Calculated properties

Formula  Space group  Theory  Remark  Result
strontium magnesium arsenide SrMg5As4  No. 164  GGA-PBEsol  -  hole mass (harmonic mean over directions) 0.199 m_e; shear modulus (Hill average) 29.66 GPa; Young's modulus (Hill average) 75.16 GPa; elastic constant C11 97.49 GPa; elastic constant C12 43.29 GPa
CsMg2Cl5  C2  HSE  doubtful  hole mass (harmonic mean over directions) 4.434 m_e
sodium iridium telluride NaIrTe2  No. 164  r²SCAN  -  hole mass (harmonic mean over directions) 0.577 m_e
Pb2SSe  I-42d  GGA-PBEsol  doubtful  hole mass (harmonic mean over directions) 0.556 m_e
scandium gallium aluminum nitride ScGaAl2N4  No. 25  GGA-PBEsol  doubtful  hole mass (harmonic mean over directions) 0.904 m_e
YAuOSe  Cmme  r²SCAN  -  hole mass (harmonic mean over directions) 0.319 m_e
HgZn3S2Se2  P3m1  GGA-PBEsol  -  hole mass (harmonic mean over directions) 0.244 m_e; shear modulus (Hill average) 25.39 GPa; Young's modulus (Hill average) 67.52 GPa; elastic constant C11 98.97 GPa; elastic constant C12 50.56 GPa
zinc aluminum tin oxide ZnAl2SnO6  No. 146  GGA-PBEsol  -  hole mass (harmonic mean over directions) 1.980 m_e; shear modulus (Hill average) 101.4 GPa; Young's modulus (Hill average) 259.8 GPa; elastic constant C11 381.5 GPa; elastic constant C12 158.4 GPa
CdAg2SiSeTe3  No. 8  mBJ  doubtful  hole mass (harmonic mean over directions) 0.637 m_e
Na2GeBrCl3  No. 38  revTPSS  -  hole mass (harmonic mean over directions) 1.643 m_e
Bi4Se3O4  No. 38  GGA-PBEsol  doubtful  hole mass (harmonic mean over directions) 0.415 m_e
beryllium zinc sulfide BeZn3S4  No. 215  mTASK  -  hole mass (harmonic mean over directions) 0.507 m_e
cesium lithium selenide CsLiSe  No. 187  LDA  doubtful  hole mass (harmonic mean over directions) 1.145 m_e
BeLi2SiTe4  No. 82  r2SCAN+D3(BJ)-ATM  -  hole mass (harmonic mean over directions) 0.378 m_e
ThCaIBr5  No. 1  rVV10  doubtful  hole mass (harmonic mean over directions) 2.828 m_e
LiRb2TeH  No. 123  LDA  -  hole mass (harmonic mean over directions) 0.498 m_e
cesium rubidium lithium chloride CsRbLi2Cl4  No. 38  r²SCAN  doubtful  hole mass (harmonic mean over directions) 1.674 m_e
strontium calcium telluride Sr4CaTe5  No. 139  r2SCAN+rVV10  -  hole mass (harmonic mean over directions) 0.371 m_e
sodium strontium sulfide Na2SrS2  No. 164  GGA-PBEsol  -  hole mass (harmonic mean over directions) 1.627 m_e; shear modulus (Hill average) 23.55 GPa; Young's modulus (Hill average) 58.93 GPa; elastic constant C11 71.16 GPa; elastic constant C12 25.41 GPa
barium strontium calcium telluride BaSr3CaTe5  No. 8  r²SCAN  -  hole mass (harmonic mean over directions) 0.389 m_e; shear modulus (Hill average) 21.69 GPa; Young's modulus (Hill average) 53.80 GPa; highest zone-centre vibration of the computed cell 162.8 cm⁻¹; energy of mixing from BaCa4Te5 and BaSr4Te5 in the C2/m structure 5.026 meV/atom; Poisson's ratio (Hill average) 0.240
SnSiGe3O9  C2  r²SCAN  -  hole mass (harmonic mean over directions) 2.670 m_e; highest zone-centre vibration of the computed cell 960.4 cm⁻¹
HgPbSSe  No. 156  GGA-PBEsol  -  hole mass (harmonic mean over directions) 0.547 m_e; shear modulus (Hill average) 14.99 GPa; Young's modulus (Hill average) 40.81 GPa; elastic constant C11 74.62 GPa; elastic constant C12 33.98 GPa
calcium lead bromide CaPb2Br6  No. 166  rVV10  -  hole mass (harmonic mean over directions) 0.805 m_e; shear modulus (Hill average) 8.16 GPa; Young's modulus (Hill average) 21.35 GPa; elastic constant C11 34.83 GPa; elastic constant C12 12.85 GPa
cesium indium zirconium fluoride CsInZrF6  No. 5  GGA-PBEsol  doubtful  hole mass (harmonic mean over directions) 4.667 m_e
ZnMgLi2Rb2Se4  No. 21  GGA-PBEsol  doubtful  hole mass (harmonic mean over directions) 1.064 m_e
HIrSSe  No. 160  MS-PBEl  -  hole mass (harmonic mean over directions) 1.112 m_e
GaScZnSe3Te  No. 1  LDA  doubtful  hole mass (harmonic mean over directions) 1.516 m_e
Ga2La2TeSe3  No. 6  r²SCAN  -  hole mass (harmonic mean over directions) 0.345 m_e; highest zone-centre vibration of the computed cell 212.6 cm⁻¹; energy of mixing from LaGaSe2 and LaGaTe2 in the Pmc21 structure 5.152 meV/atom
CuSr2O2Cl  No. 166  GGA-PBEsol  doubtful  hole mass (harmonic mean over directions) 8.017 m_e
TaCrSrBaO6  No. 216  TM  not the ground state; doubtful  hole mass (harmonic mean over directions) 2.745 m_e
beryllium zinc cadmium telluride Be2ZnCd3Te6  No. 1  HISS  -  hole mass (harmonic mean over directions) 0.339 m_e; shear modulus (Hill average) 24.30 GPa; Young's modulus (Hill average) 62.70 GPa; highest zone-centre vibration of the computed cell 457.1 cm⁻¹; energy of mixing from BeCd2Te3 and BeZn2Te3 in the Cc structure 4.321 meV/atom; Poisson's ratio (Hill average) 0.290
GaSbTa2O8  No. 3  r²SCAN  -  hole mass (harmonic mean over directions) 1.075 m_e; highest zone-centre vibration of the computed cell 846.4 cm⁻¹